Computed values

crystal  system  theory  remark  quadrupole coupling C_Q of ²H [MHz]  field-gradient asymmetry η
amorphous InGaZnO4 of low density (5.53 g/cm³)  H atom (of a hydroxyl; nearest O at 0.982 and 1.77 Å; its O has In at 2.20 Å (which has 4 O), In at 2.38 Å (6 O), In at 2.50 Å (5 O)) at interstitial H (charge -1; as a hydroxyl; nearest metals Ga at 2.4 Å, In at 2.6 Å, In at 2.8 Å, Ga at 2.8 Å and In at 2.8 Å)  LAK on r2SCAN geometries  such values missed their lab check, which had only other elements; a learned potential made the glass; the structure isn't a minimum in HSE06; metals trap two of the electrons, and in HSE06 such forms are almost never as stable as charge +1; includes a lasting rearrangement of the glass  0.237  0.07